Simulation summary

CaC2 (I4/mmm), at 8 GPa / GGA-PBEsol / dilatation ΔV/V -10.23 %
BNH2 (P43212), at 0.5 GPa / r²SCAN+D3(BJ) / dilatation ΔV/V -4.459 %
K2NiF4-type distrontium ruthenate, at 10 GPa / r2SCAN meta-GGA / dilatation ΔV/V -5.688 %
yttrium tantalate (YTaO4) (P-4m2), at 5 GPa / r2SCAN meta-GGA / dilatation ΔV/V -2.469 %
Al2Ga2B3As7 (R3m), at 10 GPa / r2SCAN meta-GGA / dilatation ΔV/V -8.793 %
Pb7SiC4 (P3m1), at 8 GPa / r²SCAN+rVV10 / dilatation ΔV/V -12.49 %
MgLa2 (I4/mmm), at 3 GPa / r2SCAN meta-GGA / dilatation ΔV/V -8.780 %
RbCsH2Cl4 (I422), at 1.5 GPa / HSE06 hybrid DFT / dilatation ΔV/V -9.402 %
MoHf3N3 (R3m), at 1.5 GPa / r2SCAN meta-GGA / dilatation ΔV/V -0.668 %
Al5Ni4Co (P3m1), at 2 GPa / GGA-PBEsol / dilatation ΔV/V -1.365 %
AuAgIn2 (P3m1), at 3 GPa / r2SCAN meta-GGA / dilatation ΔV/V -5.937 %
CoRhCl6 (R-3), at 6 GPa / r2SCAN meta-GGA (remark: doubtful: the run may have ended in a false, metastable or unconverged electronic or spin state) / dilatation ΔV/V -9.558 %
PtS2 (R-3m), at 6 GPa / HSE06+D3 / dilatation ΔV/V -10.94 %
SmTi2AlN (P4/mmm), at 3 GPa / GGA-PBEsol / dilatation ΔV/V -2.408 %
SnPt4S7Se3 (P3m1), at 3 GPa / r²SCAN+D3(BJ) / dilatation ΔV/V -7.101 %
Si5CSn4 (R3m), at 6 GPa / r2SCAN meta-GGA / dilatation ΔV/V -6.685 %
Al2In6Sb3As5 (R3m), at 2 GPa / r2SCAN meta-GGA / dilatation ΔV/V -3.345 %
Rb2O8IBr (I-4m2), at 10 GPa / HSE06 hybrid DFT / dilatation ΔV/V -22.61 %
LaLuCu2O6 (R32), at 8 GPa / r2SCAN meta-GGA / dilatation ΔV/V -3.858 %
CoSc2Mg2 (I4/mmm), at 4 GPa / GGA-PBEsol / dilatation ΔV/V -5.712 %
Ca4CdSn2 (R-3m), at 2 GPa / r2SCAN meta-GGA / dilatation ΔV/V -5.068 %
C16H8F6O6S2 (P-1), at 1.5 GPa / HSE06+D3 (remark: doubtful: two programs disagree under rVV10) / dilatation ΔV/V -8.785 %
Cu2Ni7 (P-31m), at 12 GPa / GGA-PBEsol / dilatation ΔV/V -4.835 %
ordered AlP0.4As0.6 (I-4m2), at 1 GPa / HSE06 hybrid DFT / dilatation ΔV/V -1.183 %